Calculated properties

| formula | symmetry | theory | result |
|---|---|---|---|
| C10H9CuN3O6PV | P-1 | r2SCAN+rVV10 | DOS effective mass md* of the conduction band 6.6 m_0; conduction-band effective DOS at 300 K 4.3e+20 cm^-3; separation between the lowest conduction band and the next one of the same spin 0.00 eV; energy offset to the CBM of the other spin channel 1.02 eV; effective mass (holes) 8.3 m_0; hole DOS effective mass 4.3 m_0 |
| BaCu2GeS4 | I-42m | r2SCAN | DOS effective mass md* of the conduction band 0.58 m_0; conduction-band effective DOS at 300 K 1.1e+19 cm^-3; energy separation between the two lowest conduction bands 1.61 eV; effective mass (holes) 0.96 m_0; hole DOS effective mass 1.1 m_0; effective DOS Nv (T = 300 K) 2.9e+19 cm^-3 |